Calculated properties

Calculations on an O atom (bonded to 1 Ga and 3 Zn; 2.82 Å from the defect) at interstitial H (charge -1; as H on metal; nearest metals Zn at 1.6 Å, Zn at 1.7 Å, Zn at 2.7 Å, Zn at 2.9 Å and Zn at 3.0 Å) in a-GaZnO (Ga:Zn = 1:5) with DFT (r2SCAN) (remark: such values missed their lab check; a learned potential made the glass; usually not the lowest form at this charge; includes a lasting rearrangement of the glass) yield a C_Q(¹⁷O) of -2.75 MHz and an electric field gradient asymmetry parameter of 0.82.
With hybrid DFT (HSE06), we obtain for a Ga atom (bonded to 1 H at 1.82 Å and 4 N at 1.97 to 2.03 Å; bonded to the added H; 1.6 Å into the GaN from the interface at the N face (000-1) of GaN) at interstitial H (charge -1; 2.3 Å into the GaN from the interface at the N face (000-1) of GaN) in a stack of Al0.25Ga0.75N coherently grown on (0001)-oriented GaN (remark: one small model of the interface; the alloy is an ordered stand-in) a ground-state IAO charge of Ga of 0.83 e.